Simulation summary

| Compound | Symmetry | Case | Theory | Result | measured |
|---|---|---|---|---|---|
| Th2CdP2O2 | P-4m2 | - | r2SCAN | net magnetic moment μ 0.00 μB per atom | - |
| Ba2LaAg5Se6 | C2/m | - | r2SCAN+rVV10 | net magnetic moment μ 0.00 μB per atom | - |
| Zr2O3S | Pcca | - | r2SCAN | V/N 12.4 Å³/atom | - |
| W4SiO12 | C2/c | temperature: 300 | Boltzmann equation in r2SCAN+U | mean relative phonon linewidth at 300 K (BTE, r2SCAN+U) 7.12 %; off-diagonal share of the phonon thermal conductivity at 300 K in an r2SCAN+U BTE calculation 53.58 % | - |
| TlBiTe2 (thallium bismuth telluride) | P6_3/mmc | - | HSE06 | calculated E_g^dir 0.95 eV | - |
| MoO3 (molybdenum oxide) | Pmc2_1 | - | r2SCAN+U | ΔH_f -1.89 eV per atom | MoO3 (orthorhombic MoO3 type, Pnma): formation enthalpy -180.3 kcal/mol (298 K) |
| FeIr | Pm-3m | - | r2SCAN | ω_p,min over all directions 2.11 eV; largest principal value of the plasma frequency tensor 2.11 eV; plasma frequency along the a axis 2.11 eV; unscreened plasma frequency along b 2.11 eV; plasma frequency ω_p along c 2.11 eV; rms electron velocity at the Fermi level 3.05 10⁵ m/s | - |
| TiB12 (titanium boride) | Fm-3m | (110)-oriented surface | r2SCAN | surface energy per unit area 2.25 J/m^2 | - |
| Lu4Zr3O12 (lutetium zirconium oxide) | P-1 | - | r2SCAN | lattice thermal conductivity κ_a at 300 K from r2SCAN BTE calculations 4.68 W/(m·K); lattice thermal conductivity along the b axis at 300 K (BTE, r2SCAN) 5.43 W/(m·K); κ_ph ∥ c (300 K, BTE, r2SCAN) 4.35 W/(m·K); thermal-conductivity-weighted median phonon mean free path at 300 K from r2SCAN BTE calculations 53.6 nm; mean κ_lat at 300 K with no phonon–isotope scattering (r2SCAN phonon BTE) 4.92 W/(m·K); four-phonon scattering fraction for heat-carrying modes at 300 K from the Boltzmann transport equation with r2SCAN 7.7 % | - |
| BaZn2O3 (barium zinc oxide) | Immm | - | HSE06 | calculated E_g^dir 3.68 eV; ρ 6.57 g/cm^3; formation energy with respect to competing phases 44 meV per atom | - |
| LiCuAl7O14H5 | R3m | - | HSE06 | calculated E_g^dir 4.17 eV | - |
| Cs2CuVTe3S | Pca2_1 | - | r2SCAN | ρ 4.32 g/cm^3; formation energy with respect to competing phases 55 meV per atom; crystal binding energy relative to isolated atoms 3.32 eV per atom | - |
| HfGeC6 | P63mc | - | r2SCAN | net magnetic moment μ 0.00 μB per atom | - |
| MgCo2O4 (magnesium cobalt oxide) | P4_122 | (001)-oriented surface | r2SCAN | surface energy per unit area 1.51 J/m^2 | - |
| Li4Al4Ti2Nb4WO25 | P1 | - | r2SCAN | total (electronic + ionic) dielectric constant 32.3 | - |
| Ca2PdO4 (calcium palladium oxide) | Pbam | (110)-oriented surface | r2SCAN | ionization potential 2.42 eV | - |